{"compound": "Ga4PAs3", "space_group": "P-4m2", "system": "neutral P-on-As antisite (site 2 of 2), 32-atom cell, from the pure elements", "method": "r2SCAN+D4", "remark": "doubtful: it includes the strain energy of another functional's geometry", "E_f [eV]": -0.1}
{"compound": "Ga4Al3As7", "space_group": "P1", "system": "neutral antisite arsenic on the gallium sublattice (site 2 of 2), relative to the pure elements, supercell of 42 atoms", "method": "rev-vdW-DF2", "remark": "doubtful: it includes the strain energy of another functional's geometry", "E_f [eV]": 2.0}
{"compound": "MoVS3Se", "space_group": "Pmm2", "system": "neutral sulfur vacancy defect (site 2 of 3), relative to the pure elements, supercell of 24 atoms", "method": "HSE06+D3(BJ)", "remark": "doubtful: it includes the strain energy of another functional's geometry", "E_f [eV]": 2.8}
{"compound": "SnGe13", "space_group": "R3m", "system": "neutral Ge vacancy (site 12 of 13), 42-atom cell, Sn-rich", "method": "LDA", "remark": "doubtful: it includes the strain energy of another functional's geometry", "E_f [eV]": 2.5}
{"compound": "ordered HfS1.5Se0.5", "system": "neutral hafnium vacancy defect (next to 3 S and 3 Se) in a sheet, relative to the pure elements, supercell of 36 atoms", "method": "HSE06", "remark": "doubtful: it includes the strain energy of another functional's geometry", "E_f [eV]": 8.7}
{"compound": "Heusler ZrAu2In", "system": "neutral oxygen at an interstitial site, relative to the pure elements, supercell of 32 atoms", "method": "PBEsol", "E_f [eV]": -1.0}
{"compound": "In2TeSe", "space_group": "R-3m", "system": "neutral Te vacancy, 28-atom cell, from the pure elements", "method": "r²SCAN", "E_f [eV]": 1.2}
{"compound": "SrMg4La5", "space_group": "P4/mmm", "system": "neutral Mg vacancy (site 1 of 2), 40-atom cell, from the pure elements", "method": "r²SCAN", "E_f [eV]": 1.3}
{"compound": "Ga7As4Sb3", "space_group": "Cm", "system": "neutral antimony vacancy defect (site 3 of 3), relative to the pure elements, supercell of 28 atoms", "method": "WC", "remark": "doubtful: it includes the strain energy of another functional's geometry", "E_f [eV]": 2.7}
{"compound": "AuAg5In2", "space_group": "Pbam", "system": "neutral indium vacancy defect, relative to the pure elements, supercell of 32 atoms", "method": "mBEEF", "remark": "doubtful: it includes the strain energy of another functional's geometry", "E_f [eV]": 0.8}
{"compound": "Ta4C2SiGe", "space_group": "P-6m2", "system": "neutral antisite germanium on the silicon sublattice, relative to the pure elements, supercell of 32 atoms", "method": "PBEsol", "E_f [eV]": 0.2}
{"compound": "HfZr6In", "space_group": "P-6m2", "system": "neutral neon at an interstitial site, relative to the pure elements, supercell of 24 atoms", "method": "PBEsol", "E_f [eV]": 4.4}
{"compound": "titanium monotelluride", "space_group": "I4_1md", "system": "neutral nitrogen at an interstitial site, 36-atom host supercell, Ti-rich regime", "method": "r2SCAN+SOC", "E_f [eV]": -0.3}
{"compound": "Ca2PdZn7", "space_group": "P-4m2", "system": "neutral boron at an interstitial site, relative to the pure elements, supercell of 30 atoms", "method": "PBEsol", "remark": "doubtful", "E_f [eV]": 1.3}
{"compound": "ordered Mg0.25Zn0.75Rh", "space_group": "R-3m", "system": "neutral zinc vacancy defect (site 2 of 2), relative to the pure elements, supercell of 32 atoms", "method": "PBEsol", "E_f [eV]": 3.4}
{"compound": "SrAu4ZnIn", "space_group": "I-4m2", "system": "neutral O interstitial, 28-atom cell, from the pure elements", "method": "r2SCAN+D4", "E_f [eV]": -1.3}